compound	symmetry	theory	average distance between K and its 4 nearest neighbours [angstrom]
KInAs	C2/m	HSE	3.355